| Compound | Space group | System | Theory | Result |
|---|---|---|---|---|
| NbZrBSi | R3m | (11-20) surface, d<sub>slab</sub> = 6.8 Å | RPBE | electron work function 3.90 eV |
| Mo<sub>2</sub>WS<sub>6</sub> | - | isolated sheet | RPBE | conduction band minimum below the vacuum level 4.22 eV |
| TiSiN2O | Cc | (010) surface, 5.8 Å film | r²SCAN | ionization energy 5.40 eV |
| IrSn2 | Fm-3m | (111) surface, 7.3 Å film | r²SCAN | electron work function 4.55 eV |